Formula, Space group, System, Functional, Remark, Result
SrMgZn3Se5, #198, -, r²SCAN+rVV10, -, volume 24.5 Å³ per atom
CaPdGe3, #223, -, DFT (r2SCAN), -, density 6.30 g/cm³; cohesive energy 4.00 eV/atom; states at Fermi level 0.247 per eV per atom
IrAs2 (10-2), #13, -, DFT (r2SCAN), may be polar, surface energy 1.58 J/m²
MnInReO7, #147, -, r²SCAN+U+rVV10, the magnetic order is undecided, largest atomic moment 2.61 μB; magnetisation 0.27 T; lead of parallel spins over the best other order 0.0 meV per magnetic atom
Ca2GeS3, P-3m1, -, r²SCAN+rVV10, -, shear modulus 44 GPa; Young's modulus 107 GPa
Ni2GaGe2, #156, -, DFT (r2SCAN), -, net magnetic moment 0.00 μB per atom
Ag3CdGa2Te6 (100), #6, slab: large, the study of adsorption in BEEF-vdW (on RPBE's structures), -, spread of the adsorption energy of COOH over BEEF-vdW's ensemble 0.23 eV; spread of the adsorption energy of HCOO over BEEF-vdW's ensemble 0.27 eV; spread of the adsorption energy of COOH less that of HCOO over BEEF-vdW's ensemble 0.16 eV
Sn2Ta3HS6, #193, -, r²SCAN+rVV10, -, density 6.79 g/cm³; energy above competing phases 94 meV/atom; cohesive energy 5.29 eV/atom; states at Fermi level 0.17 per eV per atom
SbB4As3O16, #146, neutral oxygen vacancy, DFT (r2SCAN), -, change of the net moment by a vacancy 0.00 μB
K2SeCl4, #139, -, r²SCAN+rVV10, -, shear modulus 10 GPa; Young's modulus 24 GPa
Ni4Ga3Ge4, #148, -, DFT (r2SCAN), -, volume 14.5 Å³ per atom
GaOCl, #29, -, DFT (r2SCAN), -, "electrons' distance to the next band at their edge 3.13 eV; holes' least distance to the next band, among the states near their edge 0.01 eV; hole mass in the lightest direction 2.10 mₑ; hole mass in the heaviest direction 11.47 mₑ; distance from the holes' edge to the other spin's 0.00 eV; holes' distance to the next band at their edge 0.13 eV"